Simulation summary

According to WC, NbBiO$_4$ (No. 115) (remark: doubtful) has a mean electron mass of 0.63 electron masses. At the r2SCAN meta-GGA level, TaYO$_4$ (No. 115) (remark: doubtful) shows a mean electron mass of 0.75 electron masses.